FeZrB (space group #129) / GGA-PBE / volume 12.7 Å^3/atom
LaPI (space group #12) / r2SCAN+rVV10 / volume 33.9 Å^3/atom
half-Heusler NiMgSb / GGA-PBE / volume 18.8 Å^3/atom
MnRh2Si (space group #166) / r²SCAN / volume 13.3 Å^3/atom
WB (space group #141) / r²SCAN / volume 14.6 Å^3/atom
MoCoCl5 (space group #2) / r2SCAN+rVV10 / volume 23.1 Å^3/atom
Ru2NpGe2 (space group #139) / r²SCAN / volume 17.9 Å^3/atom
LuLaS3 (space group #63) / r²SCAN / volume 23.6 Å^3/atom
Ti2SrGe2 (space group #139) / r²SCAN / volume 21.9 Å^3/atom
Ag3CoC6N6 (space group #162) / r²SCAN / volume 17.8 Å^3/atom
LiCuS (space group P42/mmc) / r2SCAN+rVV10 / volume 16.9 Å^3/atom
CoCsO2 (space group #63) / r2SCAN+rVV10 / volume 21.5 Å^3/atom